DFT results

α-cristobalite SiO2(101) surface with a coverage of 4.9 Cl/nm², etch step (*O)3SiCl + Cl2(g) → (*O)2SiCl2 + *OCl (Cl2 breaking the Si-O back bond), cell area 1.63 nm²
functional: transition-state theory on HSE06-D3(BJ)//r²SCAN+rVV10
remark: r2SCAN+rVV10 missed its lab check on barriers; a lower path may exist
log10 of the elementary-step rate per free surface site in s⁻¹ from the gas at p = 1 Torr and T = 25 °C: -49.6
log10 of the elementary-step rate per free surface site in s⁻¹ from the gas at p = 1 Torr and T = 250 °C: -27.6
log10 of the elementary-step rate per free surface site in s⁻¹ from the gas at p = 1 Torr and T = 600 °C: -15.7
log₁₀[k(25 °C)/s⁻¹] for reaction from the adsorbed complex: -44.1
log₁₀[k(250 °C)/s⁻¹] for reaction from the adsorbed complex: -20.4
log₁₀[k(600 °C)/s⁻¹] for reaction from the adsorbed complex: -7.8